First-principles data

CdMoF6 (space group R-3, rhombohedral) (+1.6% biaxial strain in the (0001) plane) was studied in AM05, where its calculated electronic band gap equals 0.00 eV.